DFT results

| Crystal | Symmetry | Case | Theory | Remark | Isotropic part of the ⁷⁵As hyperfine interaction [MHz] | Axial hyperfine interaction parameter b for ⁷⁵As (where A∥ = a + 2b) [MHz] |
|---|---|---|---|---|---|---|
| zinc blende GaAs | F-43m, no. 216 | S–O complex (SAs–OAs), charge +1, spin 1/2, about Cs symmetry, nucleus: As with 4 Ga at 2.45 to 2.46 Å, 6.23 Å from the atom with the most spin, mean of 2 alike | DD-PBE0 on HSE06 geometries | this charge is never the stable one; the isotropic part lacks core polarization | 39.3 | 6.25 |